[rev-vdW-DF2] reaction Me-amd* → CH3NC(CH3)NCH2* + H* on Al/Sc-terminated Al3Sc(111), Me-amd: N,N'-dimethylacetamidinate: dTS(C-H), breaking bond = 1.93 Å, ν_imag of the transition state (magnitude, slab frozen) = 399 cm^-1, q_Bader(ads) at the TS = -2.66 e, E_ZPE(TS) − E_ZPE(IS) = -0.19 eV
[rev-vdW-DF2] reaction (MeCp)* + O* → cyclo[C(CH2)CHCHCHCH]* + OH* on Ir(211): dTS(C-H), breaking bond = 1.36 Å, H-O bond length in the transition state (forming bond) = 1.35 Å, ν_imag of the transition state (magnitude, slab frozen) = 1648 cm^-1, q_Bader(ads) at the TS = -0.73 e, E_ZPE(TS) − E_ZPE(IS) = -0.16 eV
[rev-vdW-DF2] the reaction Ru(PhEt)(chd)* → Ru(cyclo[C(CHCH3)CHCHCHCHCH])(chd)* + H* on Ru(0001), PhEt: ethylbenzene, chd: 1,3-cyclohexadiene: dTS(C-H), breaking bond = 1.47 Å, ν_imag of the transition state (magnitude, slab frozen) = 849 cm^-1, q_Bader(ads) at the TS = -0.19 e, E_ZPE(TS) − E_ZPE(IS) = -0.14 eV
[rev-vdW-DF2] surface dissociation step CH3CH* + * → CH3C* + H* on Ni/Si-terminated NiSi(111): dTS(C-H), breaking bond = 1.75 Å, ν_imag of the transition state (magnitude, slab frozen) = 1055 cm^-1, q_Bader(ads) at the TS = -1.70 e, E_ZPE(TS) − E_ZPE(IS) = -0.17 eV
[rev-vdW-DF2] CH2* → CH* + H* on C49 TiSi2(021) (Si-terminated, a < c < b setting): dTS(C-H), breaking bond = 1.64 Å, ν_imag of the transition state (magnitude, slab frozen) = 926 cm^-1, q_Bader(ads) at the TS = -1.56 e, E_ZPE(TS) − E_ZPE(IS) = -0.14 eV
[rev-vdW-DF2] dissociation of adsorbed CH3C(O)CHC(CH2)O into adsorbed CH2C(O)CHC(CH2)O and an adsorbed H atom on Si-terminated PtSi(011) (axes b < a < c) (remark: the barrier may be too low, as DFT didn't follow the whole path): dTS(C-H), breaking bond = 1.91 Å, ν_imag of the transition state (magnitude, slab frozen) = 65 cm^-1, q_Bader(ads) at the TS = -2.00 e, E_ZPE(TS) − E_ZPE(IS) = -0.11 eV
[rev-vdW-DF2] surface dissociation step CH2CC* + * → CHCC* + H* on Al/Ir-terminated IrAl(110): dTS(C-H), breaking bond = 1.60 Å, ν_imag of the transition state (magnitude, slab frozen) = 898 cm^-1, q_Bader(ads) at the TS = -1.39 e, E_ZPE(TS) − E_ZPE(IS) = -0.15 eV
[rev-vdW-DF2] the reaction CH2CHCHC* → CHCHCHC* + H* on Rh(211): dTS(C-H), breaking bond = 1.50 Å, ν_imag of the transition state (magnitude, slab frozen) = 774 cm^-1, q_Bader(ads) at the TS = -0.50 e, E_ZPE(TS) − E_ZPE(IS) = -0.17 eV
[rev-vdW-DF2] H abstraction from adsorbed cyclo[CCH2CHCHCHCHCH2CH] giving adsorbed cyclo[CCH2CHCHCHCHCHCH] and adsorbed H on Al-terminated θ-CuAl2(001): dTS(C-H), breaking bond = 1.51 Å, ν_imag of the transition state (magnitude, slab frozen) = 1068 cm^-1, q_Bader(ads) at the TS = -3.03 e, E_ZPE(TS) − E_ZPE(IS) = -0.20 eV
[rev-vdW-DF2] the reaction cyclo[C(CHCH)CHCHCHCH]* + O* → cyclo[C(CHC)CHCHCHCH]* + OH* on Mo(110): dTS(C-H), breaking bond = 1.56 Å, H-O bond length in the transition state (forming bond) = 1.21 Å, ν_imag of the transition state (magnitude, slab frozen) = 1365 cm^-1, q_Bader(ads) at the TS = -2.41 e, E_ZPE(TS) − E_ZPE(IS) = -0.09 eV
[rev-vdW-DF2] splitting of surface-bound CH3C(CH3)CH3 into surface-bound CH3C(CH2)CH3 and one hydrogen adatom on the (001) face of beta-Mo2N terminated by molybdenum and nitrogen: dTS(C-H), breaking bond = 1.55 Å, ν_imag of the transition state (magnitude, slab frozen) = 861 cm^-1, q_Bader(ads) at the TS = -0.45 e, E_ZPE(TS) − E_ZPE(IS) = -0.14 eV
[rev-vdW-DF2] the reaction CH3CCH* → CH3CC* + H* on Al-terminated RuAl(100): dTS(C-H), breaking bond = 1.78 Å, ν_imag of the transition state (magnitude, slab frozen) = 656 cm^-1, q_Bader(ads) at the TS = -1.86 e, E_ZPE(TS) − E_ZPE(IS) = -0.15 eV